{"formula": "SrAuSbTe₃", "sg": "P2₁/m", "case": "(0 1 0) face, 4.4 Å thick film", "xc": "DFT-r2SCAN", "ionization energy [eV]": 5.01}
{"formula": "CsCl2", "sg": "C2/m", "case": "(010) surface, 4.7 Å film", "xc": "DFT-PBEsol", "ionization energy [eV]": 6.19}
{"formula": "HfZr2S6", "case": "Sb substituting for Hf in a sheet, 1 in 4", "xc": "HSE12s", "ionization energy [eV]": 6.47}
{"formula": "ordered In₀.₇₅Ga₀.₂₅P", "sg": "I4̄2m", "case": "(1 0 0) face, 8.7 Å thick film", "xc": "DFT-r2SCAN", "ionization energy [eV]": 5.48}
{"formula": "β-nickel(II) pyrophosphate", "case": "(1 1 0) face, 5.0 Å thick film", "xc": "BEEF-vdW", "remark": "not the ground state", "ionization energy [eV]": 7.04}
{"formula": "MoO₂Cl₂ (molybdenum(VI) dichloride dioxide)", "case": "two-dimensional structure", "xc": "HSE12s", "ionization energy [eV]": 9.25}
{"formula": "Sc₂O₂ClBr", "sg": "Pmm2", "case": "two-dimensional structure, 1-layer-thick film", "xc": "HISS", "remark": "doubtful", "ionization energy [eV]": 8.66}
{"formula": "Cd₃ZnS₃Te", "sg": "Cm", "case": "(0 1 0) face, 4.1 Å thick film", "xc": "HISS", "ionization energy [eV]": 6.86}
{"formula": "Rb₃AuSn₄", "sg": "Pmmn", "case": "(0 0 1) face, 13.1 Å thick film", "xc": "DFT (LDA)", "ionization energy [eV]": 3.26}
{"formula": "CdZnS2", "sg": "P-4m2", "case": "(100) surface, 13.8 Å film", "xc": "DFT-r2SCAN", "ionization energy [eV]": 6.20}
{"formula": "Ca₂PbSnO₆", "sg": "P2₁/c", "case": "(0 1 0) face, 8.7 Å thick film", "xc": "DFT-PBEsol", "ionization energy [eV]": 6.19}
{"formula": "ordered PbSe₀.₅Te₀.₅", "sg": "P2/m", "case": "(1 1 0) face, 11.5 Å thick film", "xc": "DFT-r2SCAN", "ionization energy [eV]": 4.85}
{"formula": "Ta2InSe2S2", "sg": "Imm2", "case": "(100) surface, 6.8 Å film", "xc": "DFT (LDA)", "ionization energy [eV]": 4.62}
{"formula": "BaSiTe₃", "sg": "P1̄", "case": "(1 0 0) face, 16.9 Å thick film", "xc": "SCAN+rVV10", "ionization energy [eV]": 4.87}
{"formula": "BiSb₃S₃Te₃", "sg": "Pm", "case": "two-dimensional structure, 2 layers thick", "xc": "rVV10", "remark": "doubtful", "ionization energy [eV]": 5.19}
{"formula": "RbLi2F3", "sg": "I4/mmm", "case": "(100) surface, 3.9 Å film", "xc": "DFT-r2SCAN", "ionization energy [eV]": 7.25}